Simulation summary

Compound; Symmetry; Case; Theory; Remark; Defect formation energy [eV]
ScNbSi; P4/nmm, no. 129; neutral Nb-site vacancy, vs. pure elements, 24 atoms/cell; PBEsol; -; 2.3
SnGe4Si; P1; neutral Sn-on-Ge antisite (site 3 of 8), 24-atom cell, from the pure elements; PET-OMat-S (machine-learned potential); -; 0.1
Ni2CuAl3; P21/m, no. 11; neutral Ni-site vacancy (site 1 of 2), vs. pure elements, 24 atoms/cell; LDA; doubtful: it includes the strain energy of another functional's geometry; 1.4
TaNiGe; P-62m, no. 189; neutral Ge-site vacancy (next to 3 Ni and 6 Ta), vs. pure elements, 27 atoms/cell; MACE-MPA-0 (machine-learned potential); -; 2.3
Cu2ZnGeS3Te; Cm; neutral Zn vacancy, 32-atom cell, from the pure elements; r²SCAN; -; 1.7
NbMoN2; Pmma; neutral N vacancy (next to 4 Mo and 2 Nb), 32-atom cell, from the pure elements; r²SCAN; -; 2.4
NaHSe; Ama2, no. 40; neutral Se-site vacancy, vs. pure elements, 24 atoms/cell; PBEsol; -; 2.0
MnFeNi14; P4/mmm, no. 123; neutral Ni-site vacancy (site 3 of 5), vs. pure elements, 32 atoms/cell; r2SCAN+rVV10; -; 1.9